We ran rev-vdW-DF2 on a 2D form of Bi3Se4 (space group R-3m) (2 ML) and found that its electron work function is 4.84 eV.
When Mn substituting for Pd in Pd2In3 (space group P-3m1) (1 in 12) is calculated with r2SCAN+rVV10 (remark: doubtful), the density of states within about 0.4 eV of the Fermi energy is 0.307 states/eV per atom and the spin polarization around the Fermi energy is -4.42 %.
When Al-site In (In_Al) in Hf3AlN (space group Cmcm) (substitution level 1/6) is calculated with DFT-PBEsol, the density of states within about 0.4 eV of the Fermi energy is 0.503 states/eV per atom.
When Mg5BeNiO8 (space group Immm) is calculated with HSE12, the effective mass of electrons is 0.88 mₑ.
When IrGa4Al (space group I4/mcm) is calculated with DFT (r2SCAN), the E_form is -0.35 eV per atom.
We ran DFT-PBEsol on a neutral Sb-on-Ca antisite in Ca2Pd4InSb3 (space group P-4m2) (30-atom cell, from the pure elements) and found that its ΔE_f is 2.59 eV.
When the (11-20) facet of CoNiCu2 (space group R-3m) (6.2 Å thick film) is calculated with optB88-vdW, the net spin moment is 0.52 μ_B/atom.
When Be2SnSiP4 (space group I-4) is calculated with DFT (LDA), the computed minimum direct band gap is 1.197 eV.
We ran rVV10 on Mo5S7SeTe2 (space group Cm) and found that its bulk modulus B is 51 GPa.
When Ca2AuAg (space group Fm-3m) is calculated with r2SCAN+SOC, the density of states within about 0.4 eV of the Fermi energy is 0.569 states/eV per atom.
We ran hybrid DFT (HSE06) on Ti-site Nb (Nb_Ti) in SrTiSn3 (space group P63/mmc) (substitution level 1/6) and found that its substitution energy is 0.20 eV.
When the (100) surface of Ga2AlN2As (space group Imm2) (3.4 Å film) is calculated with DFT (r2SCAN), the average nearest-neighbour interatomic distance is 1.924 Å, the film thickness measured between the outermost atomic centers is 5.731 Å and the minimum nearest-neighbour distance is 1.796 Å.